interstitial N at the (112)[1-10] symmetric tilt grain boundary in C11b WSi2, one solute atom per 0.82 nm² / PBEsol (remark: not checked against measurements) / segregation energy from an interstitial site in bulk WSi2 (negative if bound) (most stable site): -1.38 eV